Calculated properties

perturbation theory (r2SCAN) run on Sn2Se3 (Pnma) finished: electronic permittivity, as AMSET was given it = 11.7
DFT-r2SCAN run on shandite-type Ni3Sn2S2 (R-3m) finished: formation energy = -0.39 eV per atom